Simulation summary

## SrLa2Pd in Cmcm
DFT (r2SCAN) results
density ρ: 5.58 g/cm3

## Cs2SiP2 in Ibam
r2SCAN+rVV10 results
density ρ: 3.65 g/cm3

## Sr2MgRuO6 in C2/m
DFT (r2SCAN) results
density ρ: 5.44 g/cm3

## CaGa2O(BO3)2 in R32
DFT (r2SCAN) results
density ρ: 3.15 g/cm3

## KMnHP3O10 in C2/c
r2SCAN+U results
density ρ: 2.66 g/cm3

## spinel Ni2CoO4 in Fd-3m
r2SCAN+U results
density ρ: 5.81 g/cm3

## BaCu5Al2 in Immm
DFT (r2SCAN) results
density ρ: 6.06 g/cm3

## Ca2ZnGa4Al3 in P-4m2
DFT (r2SCAN) results
density ρ: 4.25 g/cm3

## LaBN in Cmcm
DFT (r2SCAN) results
density ρ: 6.33 g/cm3

## Zr2Co3Ni4 in Fmmm
DFT (r2SCAN) results
density ρ: 8.55 g/cm3

## BaFe2N2 in Ibam
DFT (r2SCAN) results
remark: elastically unstable
density ρ: 5.15 g/cm3

## MnCr2VTe6 in R3
r2SCAN+rVV10 results
density ρ: 6.38 g/cm3

## BiCoSnO5 in C2/c
r2SCAN+U results
density ρ: 7.26 g/cm3

## Co5Ga4Ge in P4/mmm
DFT (r2SCAN) results
density ρ: 9.15 g/cm3

## Cs3NaPt2(CN)8·3H2O in C2/c
r2SCAN+rVV10 results
density ρ: 3.68 g/cm3

## Ag2ZrS3 in Cc
DFT (r2SCAN) results
density ρ: 5.54 g/cm3

## Ba2Nb6O15(TeO3)2 in C2/m
DFT (r2SCAN) results
density ρ: 5.16 g/cm3

## Ta4Ir5 in I4/mmm
DFT (r2SCAN) results
remark: elastically unstable
density ρ: 19.7 g/cm3

## HfNiSb in P-6m2
DFT (r2SCAN) results
density ρ: 10.9 g/cm3

## La3Cu2Al2 in Immm
DFT (r2SCAN) results
density ρ: 5.69 g/cm3

## Ca3Si4P6 in P21/m
DFT (r2SCAN) results
density ρ: 2.54 g/cm3

## CaAg2GeS4 in I-42m
DFT (r2SCAN) results
density ρ: 4.38 g/cm3

## RbAu2P in Cmcm
r2SCAN+rVV10 results
density ρ: 7.50 g/cm3

## Sr2Au3Ga4Ge in P-4m2
DFT (r2SCAN) results
density ρ: 8.69 g/cm3